Computed values

| crystal | symmetry | functional | Debye temperature from elastic wave velocities [K] |
|---|---|---|---|
| WNb₂Al₉ | Fmmm | GGA-PBEsol | 565.6 |
| Ti3ZnAl2 | Cmmm | HSE | 477.7 |
| CaMg₃H₄N₄ | P2 | GGA-PBEsol | 530.4 |
| Zr₂AgCu | P4/mmm | SOGGA | 298.2 |
| InGaPoSe2 | Cc | GGA-PBEsol | 147.1 |
| RhNi | P4/mmm | GGA-PBEsol | 480.0 |
| HgMn₃STe₃ | C2 | GGA-PBEsol | 153.2 |
| Mg₂SnSiAs₄ | I4̄ | BEEF-vdW | 285.5 |
| GaAlSe₃ | Cc | PET-OMAD-S (machine-learned potential) | 250.9 |
| SrCa₂Sb₂ | P3̄m1 | DFT-LDA | 215.6 |
| MgHgS₂ | Cm | r²SCAN | 238.3 |
| CuSiPS | R3m | r²SCAN | 475.9 |